{"compound": "tetragonal AlGaSe4Zn", "space_group": "I-4", "method": "HSE06", "calculated minimum direct band gap [eV]": 3.00, "calculated fundamental gap including spin–orbit effects [eV]": 2.86, "calculated Eg^dir (with SOC) [eV]": 2.86}
{"compound": "monoclinic Cl4F2In2Nb", "space_group": "C2/m", "method": "HSE06", "calculated minimum direct band gap [eV]": 2.30}
{"compound": "monoclinic Li2MgNpSe4", "space_group": "P2/m", "method": "HSE06", "calculated minimum direct band gap [eV]": 1.98}
{"compound": "orthorhombic AgScSnTe3", "space_group": "Cmcm", "method": "r2SCAN+rVV10", "calculated minimum direct band gap [eV]": 0.91, "calculated fundamental gap including spin–orbit effects [eV]": 0.00}